First-principles data

Within RPBE on r2SCAN+rVV10 geometries, (001)-oriented polar orthorhombic Hf0.5Zr0.5O2 (space group Pca2_1) between short-circuited titanium-terminated TiN(111) electrodes (8 cation planes thick, ordered alloy, rock-salt TiN strained to fit the film, abrupt single-domain model, polarization counted from cubic fluorite, with Ti in place of all the outermost cations at its top interface, polarized toward the top interface) (remark: not checked against measurements; sensitive to spin; electrons in the film probably pin an interface's barrier; the film became distorted at an interface; the reference film became distorted at an interface) is found to have an n-type Schottky barrier shift at the top interface with respect to the stoichiometric case of 0.26 eV.